1. (111)-oriented copper with 1.5 × 10¹⁴ fluorine atoms/cm² added to its bare surface, recoil ejection of Cu from the surface, kick along the outward normal to the Cu atom, which has 9 Cu-Cu and 1 Cu-F bonds to the surface and lies 1.40 Å below the highest atom, 0.66 nm² cell at 0 K, one trajectory after a recoil of 5.706 eV: r²SCAN molecular dynamics (remark: may be off, as the trajectory didn't conserve energy well) strongest attractive force pulling the copper atom back towards the surface 1.92 eV/Å, vertical rise Δz of Cu at maximum force 0.75 angstrom, emission angle with respect to the normal at the moment the copper escapes the surface 29 degrees, lateral kinetic energy of the Cu atom as it clears the surface 0.19 eV, E_kin of the slab at the instant the ejected Cu clears the surface 0.64 eV, greatest atomic displacement in the substrate at the instant the recoiling Cu escapes 0.54 angstrom